Simulation summary

HfTa2AlC2 [P63/mmc] was studied in DFT (r2SCAN), where its density ρ equals 11.94 g/cm^3, its energy above the convex hull of competing phases equals 2 meV atom⁻¹, its atomisation energy per atom equals 7.62 eV/atom and its DOS at the Fermi level equals 0.25 per eV per atom. monoclinic SrCaLaBiO₆ [P2₁, No. 4] was studied in r2SCANh, where its mean atomic volume equals 14.8 A^3/atom. Within r2SCAN+rVV10, from the optical spectrum, orthorhombic Th₂Cu₂Sn [Cmmm, No. 65] is found to have an ωp,intra of 3.72 eV. Within DFT (r2SCAN), Sr2Zn2As3 [C2/m] is found to have a net magnetization of 0.00 μB per atom. hexagonal TaW₂ [P6₃/mmc, No. 194] was studied in DFT (r2SCAN), where its mean atomic volume equals 17.3 A^3/atom. Within AMSET without the carriers' screening of phonons (r2SCAN's bands fitted to HSE06's, with spin-orbit coupling), β-GaS is found to have a ratio of POP to total scattering rate for electrons in the pristine crystal at T = 600 K of 90 %, a ratio of the maximum n-type power factor along the best axis to the worst-axis power factor at the same carrier concentration (AMSET, 600 K) of 1.4, an AMSET power factor at 600 K and optimal electron doping along the most favourable axis of 26.3 μW/(cm K²), an electrical conductivity at an electron concentration of 10¹⁹ cm⁻³ and 600 K (AMSET) of 41 S/cm and an AMSET carrier mobility at an n-type doping level of 10¹⁹ cm⁻³ and T = 600 K of 26 cm²/(V s). CdNbO3Cl [Pnma] was studied in r2SCAN+rVV10, where its splitting between the lowest and next conduction bands at the conduction band minimum equals 0.30 eV, its minimum splitting between the top two valence bands near the VBM equals 0.00 eV, its smallest principal effective mass of holes equals 6.97 mₑ, its largest principal effective mass of holes equals 10.91 mₑ, its absolute VBM offset between spin channels equals 0.00 eV and its separation ΔE between the top valence band and the next lower band at the hole band edge equals 0.09 eV. La3SbSe2 [Immm] was studied in r2SCAN, for the best-conducting or the mean polarisation (remark: above a zero of ε1 at 1.49 eV that is too damped to count), where its energy of the lowest-lying plasmon mode for the most conducting or the mean polarization equals 11.26 eV. Within HISS, GaN is found to have a computed Eg (HISS) of 4.05 eV and a computed HISS minimum direct gap minus fundamental gap of 0.00 eV. Experimentally, it has a band gap of 3.4 eV (2H). rhombohedral CdGa₄As₄S [R3m, No. 160] was studied in r2SCAN+rVV10, where its BTE-calculated LTC along the a axis at 300 K using r2SCAN equals 19.16 W m⁻¹ K⁻¹, its κph(300 K) parallel to b from the Peierls–Boltzmann equation at the r²SCAN level equals 19.16 W m⁻¹ K⁻¹, its κL along c at 300 K (r2SCAN-BTE) equals 9.19 W m⁻¹ K⁻¹, its phonon mean free path at which the normalized cumulative κL reaches 0.5 (BTE with r2SCAN, T = 300 K) equals 91.8 nm, its direction-averaged phonon thermal conductivity of the isotopically pure crystal at 300 K from the Boltzmann transport equation with r2SCAN equals 16.20 W m⁻¹ K⁻¹ and its four-phonon contribution to the total scattering rate of heat-carrying phonons at 300 K (BTE, r2SCAN) equals 13.4 %. monoclinic GaAlO₃ [C2/m, No. 12] was studied in DFT (r2SCAN), where its G-modulus equals 94 GPa and its E equals 244 GPa. Within Boltzmann equation in r2SCAN+rVV10, PtAsP [P213] is found to have a fractional contribution of intermode tunnelling to κph at T = 300 K from the phonon Boltzmann equation in r2SCAN of 0.00 %, a κL,max/κL,min at 300 K (r2SCAN, BTE) of 1.00, a smallest principal value of the lattice thermal conductivity tensor at 300 K from the Boltzmann transport equation with r²SCAN of 49.42 W m⁻¹ K⁻¹, an average frequency-normalised phonon linewidth at 300 K (Boltzmann transport, r2SCAN) of 0.20 % and a mean phonon thermal conductivity κph at 300 K calculated using r2SCAN with van der Waals corrections of 49.42 W m⁻¹ K⁻¹. Within DFT (r2SCAN), luzonite-type InGa₃N₄ is found to have a formation energy per atom of -0.46 eV/atom. Within hybrid DFT (HSE06), LuWO4 [P2/c] (temperature: 300) (remark: without scattering by spins, k-mesh untested) is found to have a lattice thermal conductivity (LTC) along the highest-LTC direction, HSE06-BTE, 300 K of 6.95 W m⁻¹ K⁻¹, an isotropic average of κl at 300 K in the absence of isotopic disorder (HSE06 Boltzmann transport calculation) of 5.72 W m⁻¹ K⁻¹, a κph(300 K) along a from HSE06 Boltzmann transport calculations of 6.52 W m⁻¹ K⁻¹, a phononic thermal conductivity κph parallel to the crystallographic b axis at 300 K from the BTE at the HSE06 level of 3.69 W m⁻¹ K⁻¹ and a κL along c at 300 K (HSE06, phonon BTE) of 6.89 W m⁻¹ K⁻¹. rhombohedral In₂(CN₂)₃ [R3̄c, No. 167] was studied in hybrid DFT (HSE06), where its κph(300 K) along a from HSE06 Boltzmann transport calculations equals 3.50 W m⁻¹ K⁻¹, its phononic thermal conductivity κph parallel to the crystallographic b axis at 300 K from the BTE at the HSE06 level equals 3.50 W m⁻¹ K⁻¹, its κL along c at 300 K (HSE06, phonon BTE) equals 6.81 W m⁻¹ K⁻¹, its Λ50 at 300 K (phonon BTE, HSE06) equals 22.7 nm, its isotropic average of κl at 300 K in the absence of isotopic disorder (HSE06 Boltzmann transport calculation) equals 4.60 W m⁻¹ K⁻¹ and its fractional four-phonon scattering rate Γ4/Γ_tot of heat-carrying phonons at 300 K from the HSE06 Boltzmann transport equation (BTE) equals 27.7 %. tetragonal SrNi₂(AsO₄)₂ [I4₁cd, No. 110] was studied in r2SCAN+U, where its density ρ equals 5.27 g/cm^3 and its energy above the convex hull of competing phases equals -19 meV atom⁻¹. monoclinic CaNb₄O₈ [Cm, No. 8] was studied in DFT (r2SCAN), where its G-modulus equals 98 GPa and its E equals 249 GPa. Within Boltzmann equation in r2SCAN+U, monoclinic CrP₂O₇ [P2₁, No. 4] (remark: without scattering by spins) is found to have a ratio of κph along the most conductive direction to that along the least conductive (300 K, Boltzmann equation, r²SCAN+U) of 1.91, a κ_lat along the lowest-conductivity axis (T = 300 K, BTE, r²SCAN+U) of 2.98 W m⁻¹ K⁻¹, an average lattice thermal conductivity at 300 K from the Boltzmann transport equation with r2SCAN+U of 3.91 W m⁻¹ K⁻¹ and an average lattice thermal conductivity at 300 K for a grain size of 50 nm (r2SCAN+U) of 2.7 W m⁻¹ K⁻¹. Within DFT (r2SCAN), monoclinic Zr₅O₂N₅ [C2/m, No. 12] is found to have a bulk modulus B0 of 239 GPa. Within perturbation theory (r2SCAN), monoclinic Ge₂TeS₂ [Cc, No. 9] is found to have a high-frequency dielectric constant used as input to AMSET of 6.4. monoclinic Ba₃PdIn₂ [C2/c, No. 15] was studied in DFT (r2SCAN), where its mean atomic volume equals 38.1 A^3/atom. tetragonal InAlSe₂ [I4/mcm, No. 140] was studied in hybrid DFT (HSE06), where its formation energy per atom equals -0.77 eV/atom. Within DFT (r2SCAN), the (107) surface of Mn4Fe2Ga3 [I4/mmm] is found to have a surface energy of 1.40 J/m2. Within hybrid DFT (HSE06), orthorhombic RaZnOSe [Cmcm, No. 63] is found to have a mean atomic volume of 22.2 A^3/atom. Within Boltzmann equation in r2SCAN, with Ge's mass set to 28.1, NaGaGe₂O₆ pyroxene (temperature: 300, mass of: Ge, mass: 28.1) is found to have an off-diagonal share of the phonon thermal conductivity at 300 K from r2SCAN Boltzmann transport with one atomic species assigned a different mass of 16.78 %, a four-phonon contribution to the total scattering rate of heat-carrying phonons at 300 K with one element's mass modified (BTE, r2SCAN) of 13.9 %, a phonon mean free path at 50% cumulative lattice thermal conductivity at 300 K (BTE, r2SCAN, one element's mass changed) of 16.0 nm, an a-axis lattice thermal conductivity κ_lat at 300 K with mass substitution on one element (r2SCAN, phonon BTE) of 3.13 W m⁻¹ K⁻¹, a r2SCAN lattice thermal conductivity κ_lat in the b direction at 300 K from the Boltzmann transport equation with one element's mass altered of 3.43 W m⁻¹ K⁻¹ and a phonon thermal conductivity in the c direction at 300 K from the BTE with r2SCAN force constants and one element assigned a different mass of 4.54 W m⁻¹ K⁻¹. Within hybrid DFT (HSE06), orthorhombic BaSr₂O₃ [Immm, No. 71] is found to have a computed band gap of 3.91 eV. monoclinic Cu₂Mg(PO₄)₂ [P2₁/c, No. 14] was studied in hybrid DFT (HSE06), where its computed band gap equals 3.97 eV. Within r2SCAN+U, monoclinic Ca₈Fe₅Al₃O₂₀ [Pm, No. 6] is found to have a maximum local magnetic moment of 3.88 Bohr magnetons, a magnetic polarization J of 0.00 T and an energetic preference for ferromagnetism over the lowest-lying alternative ordering of -208 meV per magnetic atom. Within hybrid DFT (HSE06), monoclinic SnPN₃ [P2₁, No. 4] is found to have a lattice thermal conductivity (LTC) along the highest-LTC direction, HSE06-BTE, 300 K of 16.00 W m⁻¹ K⁻¹. Within r2SCAN+U, orthorhombic Ca₂MnTiO₅ [Ima2, No. 46] is found to have a computed band gap of 1.44 eV. Within r2SCAN, with independent particles, hexagonal Th₆IrSn₂ [P6̄2m, No. 189] is found to have an extinction coefficient κ of the film at a wavelength of 365 nm of 2.76 and a film refractive index at 365 nm of 2.04. Within DFT (r2SCAN), PtTe [R-3m] is found to have a current spin polarization (I_maj − I_min)/(I_maj + I_min) of 0.00 %, a smallest principal plasma frequency of 5.10 eV, an ωp (maximum over directions) of 6.73 eV, a resistivity–mean free path product of 11.3 10⁻¹⁶ Ω m², a (ρλ)_min (best transport axis) of 9.9 10⁻¹⁶ Ω m² and a resistivity × electron MFP, worst axis of 16.0 10⁻¹⁶ Ω m².